Simulation summary

Ni3CdN (space group Pm-3m) by DFT (r2SCAN) -> density 9.03 g/cc, energy relative to the most stable decomposition products -88 meV atom⁻¹, energy of cohesion 4.06 eV per atom, electronic density of states at the Fermi level N(E_F) 0.50 per eV per atom
double perovskite NaLa2RuO6, (011) surface by DFT (r2SCAN) -> surface energy per unit area 1.03 J/m²